Calculated properties

WC gives NaK3ZrSe4 (space group P-43m) (on the lattice of NaAg3ZrSe4) a computed band gap of 1.57 eV.
rMS-RPBEl predicts that ZnNi$_{2}$In (space group No. 123) has a density of states within about 0.2 eV of the Fermi level of 0.543 states/eV per atom and a mean Fermi velocity of 4.812 10⁵ m/s.
HSE06 hybrid DFT predicts that SrNi2Si (space group Pmmn) has a lowest optical phonon at the zone centre (negative if imaginary) of 70.60 cm⁻¹.
r2SCAN meta-GGA predicts that YGa$_{2}$AlN$_{4}$ (space group No. 25) has a static dielectric constant of 11.5.
DFT (PBEsol) gives ordered Cd$_{0.875}$Zn$_{0.125}$Te (space group No. 156) a lowest optical phonon at the zone centre (negative if imaginary) of 14.74 cm⁻¹.
r²SCAN+rVV10 gives Mg$_{2}$Co$_{3}$Ga (space group No. 166) (-2% biaxial strain in the (0001) plane) a computed band gap of 0.00 eV.
DFT (PBEsol) gives Pb$_{6}$HfO$_{8}$ (space group No. 225) a volume of 17.7 Å³ per atom.
optB88-vdW gives MgCuAl (space group No. 74) (at 20 GPa) a density of states within about 0.2 eV of the Fermi level of 0.199 states/eV per atom.
HSE06 hybrid DFT predicts that Au2AgAl (space group Immm) has a lowest optical phonon at the zone centre (negative if imaginary) of 76.53 cm⁻¹.
r2SCAN meta-GGA gives La$_{7}$Al (space group No. 225) a density of 6.258 g/cm³, a mean distance to the nearest neighbour of 3.606 Å, a lattice constant a of 10.20 Å and a mean distance from the Al site to its 12 nearest neighbours of 3.606 Å.
rev-vdW-DF2 gives AsOCl (space group P4/nmm) (remark: without LO-TO splitting) a highest zone-center phonon frequency of 514 cm⁻¹.
vdW-DF2 predicts that ordered Ta$_{1.5}$Nb$_{1.5}$S$_{2}$ (space group No. 38) has a volume of 19.8 Å³ per atom.